MgW4O12 in P1 by r2SCAN+U => average phonon frequency of the Mg atoms 254 cm⁻¹, average phonon frequency of the W atoms 193 cm⁻¹, average phonon frequency of the O atoms 457 cm⁻¹
BaCo4InO7 in P1 by r2SCAN+U => minimum Co–O interatomic distance 1.84 Å, minimum In–O interatomic distance 2.14 Å, minimum Ba–O interatomic distance 2.74 Å
tetragonal Sr2As in I4/mmm, #139 by r2SCAN+rVV10 => vibrational Helmholtz free energy at 50 K 18 meV per atom, vibrational Helmholtz free energy at 100 K 10 meV per atom, vibrational Helmholtz free energy at 200 K -19 meV per atom, vibrational Helmholtz free energy at 298 K -60 meV per atom, vibrational Helmholtz free energy at 600 K -230 meV per atom, vibrational Helmholtz free energy at 1000 K -517 meV per atom
orthorhombic AlHf3N in Cmcm, #63 by PBEsol+SOC => phonon energy at which the cumulative resistivity at 77 K reaches 50% of its total 14 meV